Relaxed structures from a DFT study of Sn on Si's site near the interface of pseudomorphic Si0.75Ge0.25 on Si(001)

They can include metastable forms and reference structures, such as a clean host or a free molecule. Learned potentials proposed many of the starting structures, and made any amorphous part.

A periodic cell (Ge30Si209Sn), relaxed in r2SCAN:
240
Lattice="12.174 0 0 0 12.174 0 0 0 32.9198" pbc="T T T"
Si 7.913 0.599 0.693
Si 11.562 1.853 0.698
Si 3.036 3.031 0.716
Si 6.678 4.286 0.695
Ge 10.342 5.475 0.719
Si 1.828 6.684 0.714
Si 5.468 7.925 0.711
Ge 9.12 9.135 0.718
Ge 0.627 10.309 0.696
Si 4.267 11.564 0.719
Ge 0.012 0.025 2.091
Si 3.658 1.215 2.084
Ge 7.308 2.443 2.086
Si 10.966 3.634 2.108
Si 2.405 4.85 2.065
Si 6.103 6.108 2.059
Si 9.749 7.309 2.122
Si 1.229 8.48 2.111
Si 4.856 9.738 2.09
Si 8.473 10.979 2.091
Ge 4.247 5.497 3.44
Si 7.909 6.71 3.438
Si 1.862 0.61 3.469
Si 5.468 1.797 3.462
Si 9.161 3.03 3.478
Si 0.601 4.275 3.461
Si 11.579 7.895 3.477
Si 3.038 9.135 3.467
Si 6.67 10.353 3.462
Ge 10.306 11.568 3.498
Si 6.087 0.003 4.839
Si 3.611 7.319 4.841
Si 7.294 8.517 4.789
Si 10.972 9.71 4.829
Si 2.464 10.973 4.825
Si 9.72 1.244 4.892
Ge 1.209 2.435 4.867
Ge 4.868 3.626 4.875
Ge 8.531 4.879 4.852
Si 0.003 6.078 4.856
Si 7.887 0.64 6.22
Si 10.381 5.466 6.248
Si 1.821 6.684 6.223
Ge 5.479 7.886 6.201
Ge 9.134 9.079 6.199
Ge 0.619 10.367 6.221
Si 4.26 11.614 6.199
Si 11.535 1.825 6.266
Si 3.028 3.05 6.279
Si 6.705 4.253 6.258
Si 12.172 0.027 7.638
Si 3.653 1.225 7.612
Si 7.303 2.44 7.614
Si 10.959 3.651 7.631
Si 2.429 4.879 7.619
Si 6.081 6.056 7.618
Si 9.722 7.25 7.615
Si 1.208 8.499 7.581
Ge 4.881 9.785 7.596
Ge 8.536 10.973 7.607
Si 1.833 0.629 8.983
Si 5.473 1.856 8.969
Si 9.127 3.03 8.986
Si 0.612 4.267 8.994
Si 4.263 5.45 8.979
Si 7.904 6.65 8.968
Ge 11.554 7.915 8.998
Ge 3.005 9.145 8.995
Si 6.709 10.355 8.994
Si 10.372 11.571 9.013
Si 1.252 2.453 10.348
Si 8.492 4.843 10.342
Ge 6.109 0.029 10.363
Si 9.726 1.208 10.352
Si 4.87 3.651 10.366
Si 0.025 6.076 10.378
Ge 3.66 7.271 10.401
Ge 7.313 8.504 10.369
Si 10.95 9.761 10.403
Si 2.377 10.987 10.367
Ge 11.585 1.789 11.723
Si 3.048 3.063 11.738
Si 6.696 4.253 11.735
Ge 10.321 5.509 11.728
Si 7.94 0.633 11.768
Si 1.809 6.673 11.783
Si 5.499 7.875 11.786
Si 9.135 9.159 11.77
Si 0.605 10.343 11.759
Ge 4.22 11.579 11.754
Si 3.618 1.255 13.123
Si 7.32 2.454 13.118
Si 2.448 4.864 13.137
Si 6.11 6.058 13.134
Si 9.7 7.338 13.135
Si 1.238 8.525 13.113
Si 8.511 10.977 13.129
Si 0.007 12.137 13.149
Ge 10.948 3.644 13.151
Ge 4.877 9.712 13.175
Si 1.836 0.593 14.485
Ge 5.477 1.828 14.516
Si 9.091 3.075 14.528
Si 0.636 4.239 14.49
Si 4.285 5.465 14.495
Si 7.907 6.704 14.52
Ge 11.557 7.95 14.502
Si 3.015 9.103 14.542
Si 6.727 10.358 14.543
Si 10.329 11.57 14.485
Ge 9.715 1.226 15.901
Ge 1.228 2.418 15.908
Si 4.873 3.676 15.912
Si 8.51 4.891 15.902
Ge 0.002 6.044 15.888
Si 3.685 7.276 15.866
Si 7.312 8.524 15.899
Si 10.916 9.792 15.884
Si 2.444 10.97 15.861
Si 6.084 12.151 15.917
Si 1.906 6.565 17.201
Si 0.561 10.498 17.169
Si 7.88 0.6 17.298
Si 11.545 1.862 17.307
Si 3.085 3.021 17.293
Si 6.695 4.271 17.273
Si 10.319 5.48 17.29
Si 5.483 7.91 17.262
Si 9.127 9.141 17.276
Si 4.256 11.543 17.268
Si 12.167 0.046 18.648
Si 3.673 1.193 18.641
Si 7.296 2.442 18.642
Si 6.067 6.085 18.639
Si 9.691 7.302 18.645
Sn 1.219 8.534 18.637
Si 4.912 9.741 18.64
Si 8.531 10.962 18.65
Si 10.934 3.674 18.659
Si 2.449 4.821 18.655
Si 1.837 0.613 20.004
Si 5.481 1.825 20.012
Si 9.117 3.042 20.015
Si 0.598 4.264 20.009
Si 4.255 5.478 20.014
Si 7.878 6.691 20.008
Si 6.719 10.353 20.011
Si 10.355 11.566 20.008
Si 11.432 7.87 20.102
Si 3.178 9.179 20.108
Si 6.092 0.002 21.375
Si 9.736 1.215 21.372
Si 1.216 2.436 21.368
Si 4.868 3.652 21.374
Si 8.511 4.869 21.373
Si 12.155 6.064 21.404
Si 3.677 7.295 21.405
Si 7.299 8.521 21.379
Si 10.927 9.75 21.403
Si 2.454 10.988 21.404
Si 7.914 0.606 22.739
Si 11.564 1.824 22.732
Si 3.04 3.049 22.733
Si 6.692 4.259 22.739
Si 1.822 6.702 22.737
Si 0.61 10.346 22.734
Si 10.334 5.457 22.755
Si 5.493 7.905 22.762
Si 9.11 9.139 22.76
Si 4.272 11.591 22.759
Si 12.171 -0.001 24.095
Si 3.655 1.236 24.111
Si 7.303 2.433 24.099
Si 10.949 3.637 24.109
Si 2.431 4.874 24.095
Si 6.098 6.08 24.114
Si 9.736 7.301 24.101
Si 1.215 8.525 24.101
Si 4.868 9.744 24.101
Si 8.507 10.962 24.116
Si 1.823 0.613 25.457
Si 5.48 1.835 25.467
Si 9.125 3.033 25.468
Si 0.606 4.261 25.457
Si 4.258 5.479 25.458
Si 7.92 6.689 25.471
Si 11.562 7.912 25.459
Si 3.041 9.135 25.458
Si 6.685 10.351 25.472
Si 10.346 11.566 25.461
Si 6.077 0.004 26.827
Si 9.736 1.212 26.829
Si 1.215 2.438 26.82
Si 4.869 3.657 26.824
Si 8.523 4.861 26.827
Si 12.171 6.086 26.82
Si 3.65 7.307 26.814
Si 7.304 8.52 26.822
Si 10.954 9.739 26.819
Si 2.432 10.961 26.817
Si 7.906 0.606 28.184
Si 11.565 1.829 28.183
Si 3.043 3.045 28.18
Si 6.692 4.26 28.185
Si 10.347 5.472 28.182
Si 1.826 6.698 28.176
Si 5.476 7.91 28.174
Si 9.129 9.132 28.181
Si 0.608 10.349 28.176
Si 4.252 11.569 28.184
Si 0.003 0.001 29.537
Si 3.648 1.222 29.545
Si 7.297 2.431 29.544
Si 10.956 3.652 29.549
Si 2.435 4.873 29.536
Si 6.078 6.086 29.539
Si 9.733 7.3 29.535
Si 1.219 8.525 29.536
Si 4.869 9.735 29.531
Si 8.518 10.957 29.544
Si 1.824 0.609 30.903
Si 5.472 1.826 30.91
Si 9.123 3.039 30.901
Si 0.615 4.264 30.9
Si 4.254 5.479 30.906
Si 7.902 6.697 30.892
Si 11.562 7.908 30.885
Si 3.051 9.125 30.896
Si 6.688 10.348 30.897
Si 10.35 11.573 30.894
Si 8.494 4.867 32.245
Si 10.952 9.735 32.228
Si 2.47 10.96 32.247
Si 9.741 1.218 32.266
Si 1.218 2.437 32.263
Si 4.855 3.653 32.27
Si 0.017 6.097 32.252
Si 3.648 7.304 32.272
Si 7.274 8.515 32.25
Si 6.084 12.17 32.265

A periodic cell (Ge30Si209Sn, charge +1, net moment 1 μB), relaxed in r2SCAN:
240
Lattice="12.174 0 0 0 12.174 0 0 0 32.9198" pbc="T T T"
Si 7.915 0.6 0.692
Si 11.564 1.855 0.698
Si 3.039 3.034 0.717
Si 6.681 4.288 0.695
Ge 10.345 5.476 0.718
Si 1.83 6.686 0.713
Si 5.469 7.926 0.711
Ge 9.122 9.136 0.718
Ge 0.629 10.31 0.695
Si 4.269 11.566 0.719
Ge 0.011 0.028 2.09
Si 3.658 1.218 2.084
Ge 7.308 2.446 2.086
Si 10.967 3.637 2.109
Si 2.405 4.854 2.065
Si 6.104 6.111 2.06
Si 9.749 7.312 2.122
Si 1.229 8.483 2.11
Si 4.856 9.741 2.09
Si 8.472 10.981 2.09
Ge 4.25 5.497 3.441
Si 7.912 6.711 3.439
Si 1.864 0.61 3.468
Si 5.47 1.798 3.462
Si 9.163 3.03 3.477
Si 0.604 4.277 3.461
Si 11.582 7.895 3.476
Si 3.04 9.136 3.466
Si 6.672 10.354 3.461
Ge 10.308 11.568 3.496
Si 6.087 0.005 4.839
Si 3.61 7.322 4.841
Si 7.294 8.521 4.791
Si 10.972 9.712 4.829
Si 2.464 10.975 4.825
Si 9.72 1.246 4.892
Ge 1.208 2.437 4.866
Ge 4.867 3.629 4.876
Ge 8.531 4.881 4.853
Si 0.003 6.081 4.857
Si 7.889 0.639 6.219
Si 10.383 5.465 6.248
Si 1.824 6.684 6.224
Ge 5.481 7.885 6.201
Ge 9.137 9.079 6.2
Ge 0.621 10.366 6.221
Si 4.262 11.614 6.198
Si 11.537 1.824 6.265
Si 3.03 3.05 6.279
Si 6.708 4.253 6.259
Si 12.172 0.027 7.638
Si 3.653 1.226 7.613
Si 7.303 2.441 7.615
Si 10.959 3.651 7.632
Si 2.428 4.88 7.62
Si 6.08 6.057 7.619
Si 9.721 7.251 7.615
Si 1.207 8.501 7.582
Ge 4.879 9.786 7.596
Ge 8.536 10.976 7.609
Si 1.835 0.626 8.982
Si 5.475 1.854 8.969
Si 9.13 3.028 8.986
Si 0.614 4.265 8.994
Si 4.265 5.448 8.979
Si 7.906 6.648 8.969
Ge 11.557 7.912 8.998
Ge 3.009 9.142 8.997
Si 6.712 10.352 8.994
Si 10.376 11.569 9.014
Si 1.251 2.452 10.35
Si 8.492 4.842 10.344
Ge 6.108 0.028 10.363
Si 9.726 1.208 10.355
Si 4.871 3.65 10.368
Si 0.026 6.075 10.38
Ge 3.659 7.27 10.403
Ge 7.313 8.504 10.371
Si 10.95 9.76 10.405
Si 2.376 10.987 10.37
Ge 11.588 1.786 11.726
Si 3.051 3.059 11.737
Si 6.698 4.25 11.736
Ge 10.324 5.505 11.729
Si 7.942 0.628 11.769
Si 1.812 6.67 11.784
Si 5.502 7.871 11.786
Si 9.137 9.155 11.772
Si 0.607 10.339 11.76
Ge 4.223 11.575 11.755
Si 3.618 1.254 13.125
Si 7.32 2.451 13.118
Si 2.449 4.862 13.138
Si 6.111 6.055 13.137
Si 9.7 7.336 13.137
Si 1.238 8.523 13.115
Si 8.511 10.974 13.131
Ge 10.948 3.644 13.155
Ge 4.876 9.71 13.177
Si 0.006 12.135 13.152
Si 1.839 0.588 14.486
Ge 5.48 1.822 14.517
Si 9.093 3.07 14.529
Si 0.641 4.234 14.492
Si 4.288 5.46 14.496
Si 7.91 6.699 14.522
Ge 11.56 7.945 14.504
Si 3.018 9.098 14.544
Si 6.73 10.352 14.544
Si 10.331 11.564 14.487
Ge 9.716 1.223 15.904
Ge 1.229 2.414 15.911
Si 4.874 3.673 15.914
Si 8.511 4.888 15.903
Ge 0.002 6.043 15.892
Si 3.686 7.273 15.868
Si 7.313 8.521 15.902
Si 10.916 9.788 15.886
Si 2.446 10.967 15.864
Si 6.085 12.147 15.918
Si 1.911 6.559 17.203
Si 0.564 10.492 17.17
Si 7.882 0.595 17.3
Si 11.548 1.856 17.309
Si 3.089 3.015 17.294
Si 6.698 4.266 17.274
Si 10.321 5.474 17.293
Si 5.487 7.905 17.264
Si 9.13 9.136 17.278
Si 4.259 11.538 17.27
Si 3.674 1.19 18.644
Si 7.297 2.438 18.644
Si 6.069 6.081 18.641
Si 9.691 7.299 18.647
Sn 1.22 8.531 18.639
Si 4.914 9.738 18.642
Si 12.168 0.042 18.651
Si 10.934 3.67 18.661
Si 2.45 4.817 18.657
Si 8.533 10.958 18.652
Si 1.84 0.609 20.006
Si 5.484 1.822 20.014
Si 9.12 3.037 20.016
Si 0.601 4.26 20.011
Si 4.259 5.473 20.015
Si 7.881 6.686 20.01
Si 6.723 10.349 20.014
Si 10.358 11.562 20.01
Si 11.435 7.866 20.104
Si 3.183 9.174 20.11
Si 6.093 -0.001 21.377
Si 9.738 1.212 21.374
Si 1.217 2.433 21.37
Si 4.869 3.649 21.376
Si 8.513 4.866 21.375
Si 12.156 6.061 21.406
Si 3.678 7.292 21.407
Si 7.3 8.518 21.381
Si 10.928 9.747 21.405
Si 2.454 10.984 21.404
Si 7.917 0.604 22.741
Si 11.566 1.821 22.733
Si 3.042 3.046 22.735
Si 6.695 4.256 22.741
Si 1.824 6.699 22.739
Si 0.612 10.343 22.736
Si 10.336 5.454 22.756
Si 5.496 7.902 22.764
Si 9.113 9.136 22.761
Si 4.275 11.587 22.759
Si 3.655 1.234 24.111
Si 7.305 2.431 24.1
Si 10.95 3.635 24.111
Si 2.432 4.872 24.097
Si 6.099 6.078 24.115
Si 9.737 7.299 24.102
Si 1.216 8.523 24.102
Si 4.869 9.742 24.103
Si 8.508 10.96 24.117
Si 12.172 12.171 24.096
Si 1.825 0.612 25.458
Si 5.482 1.833 25.467
Si 9.128 3.032 25.469
Si 0.609 4.26 25.459
Si 4.261 5.478 25.46
Si 7.923 6.689 25.472
Si 11.565 7.911 25.46
Si 3.044 9.134 25.459
Si 6.688 10.35 25.473
Si 10.348 11.564 25.462
Si 6.078 0.004 26.827
Si 9.736 1.212 26.83
Si 1.216 2.438 26.821
Si 4.869 3.657 26.824
Si 8.524 4.862 26.828
Si 12.172 6.086 26.821
Si 3.651 7.307 26.815
Si 7.305 8.52 26.822
Si 10.955 9.739 26.82
Si 2.433 10.961 26.818
Si 7.908 0.606 28.185
Si 11.567 1.829 28.183
Si 3.045 3.045 28.18
Si 6.695 4.26 28.185
Si 10.35 5.473 28.183
Si 1.828 6.698 28.176
Si 5.478 7.91 28.175
Si 9.131 9.132 28.182
Si 0.61 10.35 28.177
Si 4.255 11.569 28.185
Si 0.004 0.003 29.537
Si 3.648 1.223 29.545
Si 7.297 2.433 29.544
Si 10.957 3.653 29.549
Si 2.436 4.875 29.536
Si 6.078 6.087 29.539
Si 9.733 7.302 29.535
Si 1.22 8.526 29.536
Si 4.87 9.737 29.532
Si 8.518 10.959 29.544
Si 1.827 0.611 30.903
Si 5.474 1.828 30.91
Si 9.125 3.041 30.901
Si 0.618 4.265 30.9
Si 4.256 5.481 30.906
Si 7.904 6.698 30.892
Si 11.565 7.91 30.886
Si 3.053 9.126 30.896
Si 6.69 10.349 30.897
Si 10.352 11.574 30.894
Si 8.494 4.869 32.245
Si 7.274 8.517 32.25
Si 10.952 9.738 32.228
Si 2.471 10.962 32.247
Si 6.084 -0.001 32.266
Si 9.741 1.22 32.266
Si 1.219 2.44 32.263
Si 4.855 3.656 32.27
Si 0.017 6.099 32.252
Si 3.648 7.306 32.272

A periodic cell (Ge30Si209Sn, charge +2), relaxed in r2SCAN:
240
Lattice="12.174 0 0 0 12.174 0 0 0 32.9198" pbc="T T T"
Si 7.915 0.602 0.691
Si 11.564 1.857 0.697
Si 3.039 3.035 0.716
Si 6.681 4.289 0.694
Ge 10.344 5.478 0.717
Si 1.829 6.687 0.711
Si 5.468 7.927 0.71
Ge 9.121 9.137 0.716
Ge 0.629 10.312 0.694
Si 4.269 11.567 0.718
Ge 0.008 0.032 2.09
Si 3.655 1.221 2.083
Ge 7.306 2.45 2.086
Si 10.964 3.64 2.108
Si 2.403 4.857 2.065
Si 6.101 6.115 2.06
Si 9.746 7.315 2.121
Si 1.226 8.486 2.109
Si 4.853 9.743 2.089
Si 8.468 10.984 2.089
Ge 4.25 5.5 3.441
Si 7.912 6.713 3.439
Si 1.864 0.611 3.467
Si 5.47 1.8 3.462
Si 9.163 3.032 3.476
Si 0.604 4.279 3.461
Si 11.581 7.897 3.474
Si 3.039 9.138 3.465
Si 6.67 10.356 3.46
Ge 10.307 11.569 3.494
Si 6.084 0.009 4.84
Si 3.607 7.326 4.841
Si 7.291 8.525 4.792
Si 10.969 9.715 4.827
Si 2.461 10.978 4.824
Si 9.717 1.249 4.891
Ge 1.205 2.44 4.865
Ge 4.865 3.633 4.876
Ge 8.528 4.885 4.853
Si 0.001 6.085 4.857
Si 7.889 0.642 6.219
Si 10.383 5.467 6.247
Si 1.824 6.687 6.224
Ge 5.481 7.886 6.2
Ge 9.137 9.082 6.199
Ge 0.62 10.368 6.22
Si 4.261 11.616 6.198
Si 11.537 1.826 6.264
Si 3.03 3.052 6.278
Si 6.708 4.255 6.258
Si 12.17 0.031 7.638
Si 3.651 1.23 7.614
Si 7.301 2.445 7.617
Si 10.957 3.655 7.632
Si 2.425 4.884 7.62
Si 6.078 6.061 7.619
Si 9.719 7.255 7.615
Si 1.205 8.506 7.583
Ge 4.876 9.79 7.596
Ge 8.534 10.981 7.61
Si 1.835 0.627 8.982
Si 5.475 1.855 8.969
Si 9.132 3.03 8.986
Si 0.614 4.266 8.994
Si 4.265 5.448 8.978
Si 7.907 6.649 8.969
Ge 11.557 7.914 8.998
Ge 3.01 9.144 8.998
Si 6.713 10.352 8.993
Si 10.378 11.571 9.015
Si 8.492 4.845 10.345
Ge 6.106 0.031 10.363
Si 9.725 1.213 10.357
Si 1.25 2.456 10.35
Si 4.87 3.654 10.369
Si 0.024 6.078 10.38
Ge 3.658 7.273 10.404
Ge 7.312 8.506 10.371
Si 10.948 9.763 10.405
Si 2.375 10.991 10.371
Ge 11.591 1.786 11.726
Si 3.052 3.06 11.737
Si 6.699 4.25 11.736
Ge 10.325 5.506 11.729
Si 7.943 0.627 11.768
Si 1.813 6.671 11.784
Si 5.504 7.87 11.786
Si 9.139 9.155 11.773
Si 0.608 10.339 11.76
Ge 4.225 11.574 11.755
Si 3.618 1.257 13.126
Si 7.319 2.452 13.118
Si 2.449 4.864 13.139
Si 6.112 6.057 13.138
Si 9.699 7.337 13.139
Si 1.238 8.525 13.116
Si 8.51 10.976 13.132
Ge 10.947 3.648 13.158
Ge 4.876 9.711 13.178
Si 0.005 12.138 13.153
Si 1.842 0.588 14.486
Ge 5.482 1.82 14.517
Si 9.095 3.068 14.529
Si 0.645 4.234 14.494
Si 4.291 5.459 14.496
Si 7.913 6.698 14.523
Ge 11.562 7.944 14.503
Si 3.02 9.098 14.544
Si 6.732 10.35 14.545
Si 10.333 11.563 14.487
Ge 9.715 1.223 15.904
Ge 1.229 2.416 15.913
Si 4.874 3.673 15.915
Si 8.511 4.887 15.904
Ge 0.001 6.046 15.895
Si 3.687 7.273 15.87
Si 7.314 8.521 15.903
Si 10.915 9.788 15.887
Si 2.446 10.969 15.864
Si 6.084 12.147 15.919
Si 1.916 6.556 17.204
Si 0.567 10.489 17.17
Si 7.885 0.592 17.3
Si 11.55 1.853 17.309
Si 3.092 3.012 17.295
Si 6.701 4.263 17.275
Si 10.323 5.471 17.294
Si 5.49 7.902 17.265
Si 9.133 9.133 17.279
Si 4.261 11.536 17.271
Si 3.675 1.188 18.645
Si 7.297 2.436 18.645
Si 6.069 6.079 18.641
Si 9.692 7.297 18.648
Sn 1.219 8.53 18.64
Si 4.915 9.736 18.642
Si 12.168 0.041 18.652
Si 10.934 3.668 18.662
Si 2.45 4.816 18.659
Si 8.533 10.957 18.653
Si 1.843 0.606 20.006
Si 5.487 1.818 20.015
Si 9.122 3.033 20.017
Si 0.603 4.255 20.011
Si 4.263 5.469 20.016
Si 7.884 6.682 20.011
Si 6.726 10.346 20.015
Si 10.361 11.558 20.011
Si 11.438 7.861 20.105
Si 3.187 9.169 20.111
Si 9.738 1.209 21.375
Si 1.217 2.431 21.371
Si 4.87 3.646 21.377
Si 8.513 4.864 21.376
Si 12.157 6.057 21.407
Si 3.679 7.288 21.408
Si 7.301 8.515 21.381
Si 10.929 9.745 21.406
Si 2.452 10.981 21.403
Si 6.094 12.17 21.377
Si 7.919 0.6 22.742
Si 11.569 1.817 22.734
Si 3.044 3.043 22.735
Si 6.697 4.253 22.742
Si 1.826 6.695 22.74
Si 0.614 10.339 22.737
Si 10.338 5.45 22.757
Si 5.499 7.898 22.765
Si 9.115 9.131 22.761
Si 4.277 11.582 22.758
Si 3.654 1.23 24.11
Si 7.305 2.429 24.1
Si 10.95 3.633 24.111
Si 2.432 4.869 24.097
Si 6.099 6.075 24.116
Si 9.738 7.296 24.102
Si 1.216 8.52 24.102
Si 4.868 9.739 24.102
Si 8.508 10.957 24.117
Si 12.172 12.169 24.096
Si 1.826 0.609 25.458
Si 5.483 1.829 25.466
Si 9.129 3.029 25.47
Si 0.61 4.257 25.459
Si 4.263 5.475 25.46
Si 7.925 6.686 25.472
Si 11.566 7.908 25.461
Si 3.045 9.131 25.459
Si 6.689 10.347 25.473
Si 10.35 11.561 25.462
Si 6.077 0.002 26.827
Si 9.735 1.21 26.829
Si 1.215 2.436 26.82
Si 4.868 3.654 26.823
Si 8.523 4.86 26.828
Si 12.172 6.085 26.82
Si 3.65 7.305 26.815
Si 7.304 8.518 26.822
Si 10.954 9.737 26.82
Si 2.432 10.959 26.817
Si 7.909 0.605 28.184
Si 11.568 1.828 28.183
Si 3.046 3.044 28.179
Si 6.695 4.258 28.184
Si 10.351 5.472 28.183
Si 1.829 6.697 28.176
Si 5.479 7.909 28.175
Si 9.132 9.131 28.181
Si 0.611 10.348 28.177
Si 4.255 11.567 28.184
Si 0.002 0.003 29.537
Si 3.647 1.223 29.544
Si 7.295 2.433 29.544
Si 10.955 3.653 29.549
Si 2.434 4.874 29.535
Si 6.076 6.086 29.538
Si 9.732 7.302 29.535
Si 1.218 8.526 29.536
Si 4.868 9.737 29.531
Si 8.517 10.958 29.543
Si 1.827 0.611 30.903
Si 5.474 1.828 30.91
Si 9.126 3.041 30.901
Si 0.618 4.265 30.899
Si 4.256 5.481 30.905
Si 7.904 6.698 30.891
Si 11.565 7.91 30.885
Si 3.053 9.126 30.895
Si 6.69 10.35 30.896
Si 10.351 11.575 30.892
Si 8.491 4.871 32.244
Si 7.271 8.519 32.249
Si 10.949 9.74 32.227
Si 2.469 10.964 32.246
Si 6.082 0.001 32.265
Si 9.739 1.222 32.265
Si 1.217 2.442 32.262
Si 4.853 3.658 32.27
Si 0.015 6.101 32.251
Si 3.646 7.307 32.27
